Simulation summary

Task: estimate the r2SCAN result for Ca3Ni4Zn2 (C2/m, no. 12).
Answer: K0 71 GPa

Q: What does r²SCAN+rVV10 give for In4PbBi3 (I4/mcm, no. 140)?
A: The elastic shear modulus is 11.6 GPa, the modulus of elasticity in tension is 32.0 GPa, the Poisson ratio is 0.38, the ρ_calc is 9.23 g/cc, the K is 45.2 GPa and the universal anisotropy index A^U is 3.6.

Task: estimate the r²SCAN+U result for CoV3Sb2(PO4)6 (P1, no. 1).
Answer: onset of opposite-spin states below the top of the valence band 1.01 eV and width of the fully spin-polarized energy window above the CBM 1.02 eV

Task: estimate the r2SCAN result for LaRu2PN (Cmcm, no. 63).
Answer: elastic stiffness C11 249 GPa, elastic stiffness C12 164 GPa, elastic stiffness C13 151 GPa, elastic stiffness C22 358 GPa, elastic stiffness C23 139 GPa and elastic stiffness C33 303 GPa